formula, symmetry, system, method, remark, result
monoclinic InGaZnO4, "P2/m, no. 10", "missing Ga atom, Ga and Zn ordered in rows, charge -3, atom: Ga with 5 O at 1.86 to 2.02 Å, 3.0 Å from the defect", r2SCAN, -, Bader charge of Ga (ground state) 1.93 e; change in the Bader charge of Ga (from the perfect crystal) 0.00 e
diamond cubic Si, Fd-3m, "interstitial Ni, neutral, 1e20 defects/cm³", HSE06 (partly with r2SCAN force constants) + T-matrix and Boltzmann transport, "the same calculation in r2SCAN missed its lab check; rough, as an atom is too loosely held to be harmonic", lattice thermal conductivity at 300 K (free paths limited by boundaries to 20 nm) 13.8 W/(m K); lattice thermal conductivity at 300 K (free paths limited by boundaries to 100 nm) 26.7 W/(m K); lattice thermal conductivity at 300 K (free paths limited by boundaries to 1000 nm) 44.3 W/(m K)
monoclinic ZrO2, "P21/c, no. 14", "Cd substitutional on Zr, in its lowest form at each charge", HSE06, not checked against measurements, "relaxation volume (charge -2, Fermi level at the valence band top) 7.1 Å³; relaxation volume (charge -2, Fermi level at the conduction band bottom) 8.3 Å³; slope of the formation energy with tensile biaxial strain in the (001) plane (charge -2, Fermi level at the valence band top) -207 meV/%; slope of the formation energy with tensile strain under uniaxial stress along [100] (charge -2, Fermi level at the valence band top) -106 meV/%"
Σ35 (513)[11-2] symmetric tilt grain boundary in fcc Rh, -, -, PBEsol + Landauer transport, the same calculation in r2SCAN missed its lab check, specific resistance 0.382 fΩ m²; mean electron reflection probability 47.0 %; Landauer conductance per area 1.232 ×10¹⁵ S/m²
reaction SiHCl2(a) → SiHCl(a) + Cl(a) on RhSi(011) in the MnP structure with Si termination (axes b < a < c), -, -, RPBE//rev-vdW-DF2, -, activation barrier from the adsorbed reactant 0.06 eV
MoF4(ad) → MoF3(ad) + F(ad) on β-Mo2N(001) (Mo/N-terminated), -, -, harmonic transition-state theory on r2SCAN+rVV10//rev-vdW-DF2, the same calculation in rev-vdW-DF2 missed its lab check on barriers, "log10 of the backward rate constant in s⁻¹ (300 °C, per site at unit coverages) 7.6"
amorphous In-Ga-Zn oxide (In:Ga:Zn = 2:3:1), -, "In atom (neighbours O at 2.05, 2.09, 2.17, 2.22 and 2.23 Å; nearest metal Ga at 3.08 Å; 4.29 Å from the defect) at an O vacancy (charge +1; the missing O was bonded to 2 Ga and 1 Zn; nearest metals Ga at 1.8 Å, Ga at 1.8 Å, Zn at 2.7 Å, Ga at 3.5 Å and Zn at 3.5 Å)", r2SCAN, not checked against measurements; a learned potential made the glass; this method's Ga and In couplings were 30 to 70% too small in two measured radicals; the isotropic part lacks core polarization; this form is never the stable one in HSE06, isotropic ¹¹⁵In hyperfine coupling -34.8 MHz; principal ¹¹⁵In hyperfine value (smallest in size) -34.0 MHz; principal ¹¹⁵In hyperfine value (middle in size) -34.5 MHz; principal ¹¹⁵In hyperfine value (largest in size) -35.8 MHz
gaseous Sb(SH), -, name: (sulfanyl)antimony, ωB97M-V//ωB97X-D3(BJ), -, Sb 5p share of the orbital emptied by vertical ionization 78 %; S 3p share of the orbital emptied by vertical ionization 21 %; root-mean-square radius of the orbital emptied by vertical ionization 1.9 Å
0.25 ML O(fcc)/Ir(111)-(2×2), -, "Zn atom (in CH3Zn; bonded to C, and to 3 Ir of the surface) of reacted ZnMe2 (split into CH3Zn (on Ir) and CH3 (on Ir)), coverage 0.98 per nm²", r2SCAN ΔSCF on r2SCAN+rVV10 geometries, not checked against measurements; other products may be lower, "core-level Zn 2p3/2 binding-energy shift (relative to Zn bonded to 2 C in gaseous ZnMe2, after adding the adsorbate-free surface's work function) -2.09 eV; initial-state part of the Zn 2p3/2 shift (relative to Zn bonded to 2 C in gaseous ZnMe2, after adding the adsorbate-free surface's work function) 0.89 eV; final-state (screening) part of the Zn 2p3/2 shift (relative to Zn bonded to 2 C in gaseous ZnMe2, after adding the adsorbate-free surface's work function) -2.98 eV"
gaseous Ni(OH)(acac), -, name: (acetylacetonato)(hydroxo)nickel, ωB97M-V without VV10//ωB97X-D3(BJ), -, dipole moment 4.40 D
"bare NiSi(010), in the setting Pnma, whose b is the shortest axis", -, "surface Si atom (bonded to H, 4 Ni and Si; 0.1 Å below the adsorbate-free surface's top heavy atom) beside intact adsorbed SiH3Cl, coverage 0.89 per nm²", r2SCAN ΔSCF on r2SCAN+rVV10 geometries, "its lab check passed, but had no case like this; the thin slab distorts; the surface is metastable, as it has a lower form; partly dissociated, with a bond stretched by over 18%; at best metastable, as a reacted form is lower", "core-level Si 2p3/2 binding energy (from the Fermi level, calibrated to one measured line) 99.60 eV; core-level Si 2p3/2 binding-energy shift (relative to the substrate's own line) 0.03 eV; initial-state part of the Si 2p3/2 shift (relative to the substrate's own line) 0.05 eV; final-state (screening) part of the Si 2p3/2 shift (relative to the substrate's own line) -0.02 eV"
isolated neutral Na–S atom pair, -, "lowest electronic state found, relative to the separate atoms", scalar-relativistic Hartree-Fock, not checked against measurements, interaction energy (0.125 Å apart) 9086.5 eV; interaction energy (0.15 Å apart) 6700.7 eV; interaction energy (0.2 Å apart) 3947.8 eV; interaction energy (0.25 Å apart) 2483.9 eV; interaction energy (0.3 Å apart) 1653.0 eV; interaction energy (0.35 Å apart) 1159.5 eV